Formula & Case & Theory & Remark & Transition-state energy relative to the gas-phase reactant [eV] \\
\hline
reaction MoH2Cp2* → MoH2(cyclo[CCHCHCHCH])(Cp)* + H* on Mo(110) precovered with 10.3 CO per nm² & surface cell area 1.75 nm² & rev-vdW-DF2 & this method missed its lab check on clean surfaces' barriers; the barrier may be far too high, as the path may not begin at the reactant's lowest pose; any barrier to entering the layer is left out & -1.02 \\